First-principles data

r2SCAN+rVV10 run on amorphous SiO2 slab bearing 4.1 OH per square nanometer of surface, band of the O-H stretch of hydrogen-bonded OH bonded to Si (the highest in wavenumber of 3 such; one mode per cell) at the reacting site after the step O-H* + SiMe3(NEt2) → O-SiMe2(NEt2)* + CH4, cell area 1.5 nm² (remark: not checked against measurements; one small patch, and a learned potential made the glass; the product may have lower forms) finished: infrared intensity (per cell, field normal to the surface) = 13 km/mol
PBEsol run on 2×1-reconstructed (100) face of silicon with one hydrogen atom chemisorbed on every dimer atom, band of the bend of CH bonded to two C and Hf (mixed with the C-C stretch of CH bonded to two C and Hf; the highest in wavenumber of 6 such; one mode per cell) at the reacting site after the step Si-H* + Hf(MeCp)2Me(OMe) → Si-Hf(MeCp)2(OMe)* + CH4, cell area 1.2 nm² (remark: not checked against measurements; the product may have lower forms; rough, from few k-points) finished: infrared intensity (per cell, summed over both in-plane directions) = 5.6 km/mol
PBEsol run on β-Si3N4(10-10) with surface densities of 4.5 nm⁻² for NH2 and 4.5 nm⁻² for NH, band of the rock of NH2 bonded to Si (one mode per cell) at the reacting site after the step N-H* + SiMe3(NMe2) → N-SiMe3* + HNMe2, cell area 1.3 nm² (remark: not checked against measurements; the product may have lower forms) finished: infrared intensity (per cell, field normal to the surface) = 14 km/mol
PBEsol run on amorphous InGaZnO4 slab bearing 6.9 OH per square nanometer of surface, band of the twist of SiH2 bonded to two O (one mode per cell) at the reacting site after the step O-SiH3* + H2O → O-SiH2(OH)* + H2 (earlier: SiH3(NiPr2) binds at O-H and loses NiPr2 as HNiPr2), cell area 1.2 nm² (remark: not checked against measurements; one small patch, and a learned potential made the glass; the product may have lower forms) finished: infrared intensity (per cell, field normal to the surface) = 12 km/mol
PBEsol run on bare Rh(111) surface, band of the antisymmetric N-H stretch of NH2 bonded to N and Rh (one mode per cell) at the reacting site after the step N2H4 → NHNH2* + H* (N2H4 dissociates at a bond to H), cell area 1.0 nm² (remark: not checked against measurements; the product may have lower forms) finished: infrared intensity (per cell, field normal to the surface) = 0.0 km/mol
r2SCAN+rVV10 run on amorphous HfO2 slab bearing 6.7 OH per square nanometer of surface, band of the bend of OH bonded to two Hf (mixed with the symmetric Hf-O stretch of OH bonded to two Hf; the 7th highest in wavenumber of 7 such; one mode per cell) at the reacting site after the step O-HfCl3* + H2O → O-HfCl2(OH)* + HCl (earlier: HfCl4 binds at O-H and loses Cl as HCl), cell area 1.2 nm² (remark: not checked against measurements; one small patch, and a learned potential made the glass; the product may have lower forms) finished: infrared intensity (per cell, field normal to the surface) = 0.5 km/mol
PBEsol run on hydroxylated monoclinic ZrO2(001) slab carrying 7.5 bridging OH groups per square nanometer, band of the symmetric Si-C stretch of CH3 bonded to Si (one mode per cell) at the reacting site after the step O-H* + SiMe3(NMe2) → O-SiMe3* + HNMe2, cell area 1.1 nm² (remark: not checked against measurements; the product may have lower forms; rough, from few k-points) finished: infrared intensity (per cell, summed over both in-plane directions) = 1.4 km/mol
PBEsol run on bare Mo(110) surface, band of the in-plane vibration of H bonded to three Mo (the lower in wavenumber of 2 such; one mode per cell) at the reacting site after the step H2O → OH* + H* (H2O dissociates at a bond to H), cell area 1.1 nm² (remark: not checked against measurements; the product may have lower forms) finished: infrared intensity (per cell, field normal to the surface) = 0.2 km/mol
rev-vdW-DF2 run on bare Al(111) surface, band of the skeletal bend at C bonded to Mo and O (mixed with the skeletal bend at Mo bonded to three Al and five C; the 4th highest in wavenumber of 4 such; one mode per cell) at the reacting site after the step Mo(CO)6 → Mo(CO)5* + CO*, cell area 1.1 nm² (remark: not checked against measurements; the product may have lower forms) finished: infrared intensity (per cell, field normal to the surface) = 0.0 km/mol
r2SCAN+rVV10 run on bare Ru(0001) surface, band of the antisymmetric Ru-O stretch of O bonded to three Ru (2 modes per cell) at the reacting site after the step OMe* → O* + CH3* (earlier: OMe is adsorbed alone), cell area 1.0 nm² (remark: not checked against measurements; the product may have lower forms) finished: infrared intensity (per cell, field normal to the surface) = 0.0 km/mol
rev-vdW-DF2 run on hydroxylated alpha-Al2O3 (0001) carrying 15.3 × 10¹⁴ bridging OH/cm², band of the O-H stretch of weakly hydrogen-bonded OH bonded to two Al (the higher in wavenumber of 2 such; one mode per cell) at the reacting site after the step O-SiMe3* + Al2Me6 → O-Al2Me5* + SiMe4 (earlier: SiMe3(NMe2) binds at O-H and loses NMe2 as HNMe2), cell area 1.4 nm² (remark: not checked against measurements; the product may have lower forms) finished: infrared intensity (per cell, field normal to the surface) = 28 km/mol
r2SCAN+rVV10 run on Ir(111), with a quarter layer of O in fcc hollows (2×2), band of the C-C stretch of CH bonded to two C and Ru (mixed with the bend of CH bonded to two C and Ru; C-C stretch of CH2 bonded to two C; the highest in wavenumber of 4 such; one mode per cell) at the reacting site after the step Ru(EtCp)2 → C14H17Ru* + H* (Ru(EtCp)2 dissociates at a C-H bond of an ethyl's CH3), cell area 1.0 nm² (remark: not checked against measurements; the product may have lower forms) finished: infrared intensity (per cell, field normal to the surface) = 0.3 km/mol
r2SCAN+rVV10 run on otherwise H-covered Ge(110), band of the umbrella of SiH3 bonded to Si (one mode per cell) at the reacting site after the step Si2H6(g) → Si2H5* + H* (at two bonded surface atoms (bare Ge and bare Ge)), 1.4 nm² cell (remark: not checked against measurements; the product may have lower forms) finished: infrared intensity (per cell, field normal to the surface) = 29 km/mol